DFT results

| compound | space group | method | exfoliation energy [meV/Å²] | exfoliation energy [meV/atom] | layer states at Fermi level [per eV per atom] | layer step in vacuum level [eV] |
|---|---|---|---|---|---|---|
| V3Br7Cl | P3m1 | r²SCAN+U+rVV10 | 13.9 | 60 | 0.59 | 0.09 |